barium-doped Hf0.5Zr0.5O2 in the polar Pca2_1 phase, Ba on 6.25% of cation sites with compensating V_O on 3.12% of O sites, unstressed, one Hf15Zr15Ba2O62 SQS, uniform polarization inversion, SA-type oxygen displacement across the cation planes, Pbcm structure on the path / HSE06 on r2SCAN+rVV10 geometries (remark: not checked against measurements) / energy barrier to polarisation reversal, ΔE_b: 147.3 meV per formula unit
pristine Au(111), ordered monolayer of the thiol C18H38S (R-SH → RS* + ½ H2, R = octadecyl), 4.58 molecules per square nanometre, with 1 in the computational cell / rev-vdW-DF2 (remark: this kind of calculation missed its lab check; without the metal adatoms that real thiolates bind; without the herringbone reconstruction) / film thickness from the topmost atom of the uncoated substrate to the topmost atom of the monolayer, ignoring hydrogen: 20.5 Å
amorphous InGaZnO4 (cooled at 270 K/ps), O atom (bonded to 2 In and 1 Ga; 3.73 Å from the defect) at interstitial H (charge +1; as a hydroxyl; nearest metals In at 2.5 Å, Zn at 2.5 Å, Zn at 2.7 Å, Zn at 2.7 Å and In at 2.7 Å) / r²SCAN (remark: such values missed their lab check; a learned potential made the glass) / ¹⁷O quadrupole coupling C_Q (eQV_zz/h): 5.97 MHz / electric field gradient asymmetry parameter: 0.48
Σ5 (001) twist grain boundary in CsCl-type IrAl / LAK + Landauer transport (remark: the same calculation in r2SCAN missed its lab check on pure metals' clean boundaries; a lower structure may exist) / RA product: 18.2 fΩ m² / mean electron reflection probability: 84.1 % / Landauer G/A: 0.04630 ×10¹⁵ S/m²